Calculated properties

- SrAg2Te2 (I4/mmm, no. 139): HLE17 hole effective mass (harmonic mean over directions) 0.506 m_e